compound; space group; case; method; result
ordered Ge0.5Si0.5O2; Cmmm, No. 65; -2.4% uniaxial deformation along [001]; DFT (PBEsol); calculated bandgap energy 3.29 eV
CaCd2P2; P-3m1; -; DFT (PBE); electron effective mass m* 0.12 mₑ
AlB5N6; R32, No. 155; biaxially strained by -1% in the (0001) plane; PBE0@PBE; calculated minimum direct energy gap 6.006 eV
Co-Sn compound CoSn; Pm-3m, No. 221; -; DFT (LDA); "average DOS within approximately ±0.2 eV of the Fermi level 1.061 states/eV per atom; avg. Fermi velocity vF 2.451 10⁵ m/s; spin polarization near EF -46.29 %; largest local magnetic moment (spin contribution) 0.406 μB; isotropic shear modulus μ (Hill approximation) 33.38 GPa; Young's modulus (Voigt–Reuss–Hill average) 93.74 GPa"